Simulation summary

bismuth indate (BiInO3) (Pnma, No. 62) | r2SCAN | hole effective mass along the a axis: 2.5 m_e | m_h* (∥ b): 3.6 m_e | c-axis hole effective mass: 4.5 m_e